Computed values

Q: What does DFT (r2SCAN) give for an O vacancy near the interface of HfO2/SiO2 on Si(001) (0.5 Å into the amorphous SiO2 from interface 2, the first interface of SiO2 with HfO2, at a site bonded to 2 Hf + 1 Si) (remark: one site in one model; shallow levels aren't counted; the defect moves or rebonds away from this site)?
A: The stable charge with the Fermi level at the VBM of Si is 2 e and the stable charge with the Fermi level at the CBM of Si is 0.00 e.

Task: estimate the TASK result for a Si dangling bond (backed by three Si, a model of the Pb1 centre) near the interface of SiO2 on Si(001) under 1.5% biaxial compression (located in Si, interface 1 at a distance of 1.0 Å) (remark: one site in one model; shallow levels aren't counted).
Answer: stable charge with the Fermi level at the VBM of Si 0.00 e and stable charge with the Fermi level at the CBM of Si -1 e

Task: estimate the hybrid DFT (HSE06) result for H interstitial near the Si4O5N2–Si(001) interface (within amorphous Si4O5N2, 0.5 Å off interface 1, attached to 1 Si in charge state q = +1, to 1 Si in charge state q = -1) (remark: one site in one model; shallow levels aren't counted; includes a wider rearrangement of the stack).
Answer: stable charge with the Fermi level at the VBM of Si 1 e and stable charge with the Fermi level at the CBM of Si -1 e

Q: What does TASK give for N-vacancy defect near the interface between Si3N4 and Si(001) (0.2 Å from interface 2 in a-Si3N4, coordinated by 3 Si) (remark: one site in one model; shallow levels aren't counted; a nearby site is lower; a lower state of another sort isn't counted)?
A: The stable charge with the Fermi level at the VBM of Si is 1 e and the stable charge with the Fermi level at the CBM of Si is -1 e.

Q: What does HISS give for interstitial H near the interface of Hf0.5Zr0.5O2/SiO2 on Si(001) (2.8 Å into the amorphous SiO2 from interface 3, the second interface of SiO2 with Hf0.5Zr0.5O2, bonded to 1 O at charge +1, bonded to 1 Hf at charge -1) (remark: one site in one model; shallow levels aren't counted)?
A: The stable charge with the Fermi level at the VBM of Si is 1 e and the stable charge with the Fermi level at the CBM of Si is -1 e.